## ScHfN2 (R-3m), Rh at infinite dilution
r²SCAN results
heat of solution of Rh: 2.18 eV
heat of solution of Rh at saturation: 2.60 eV
change of volume by one atom of Rh: 0.3 Å³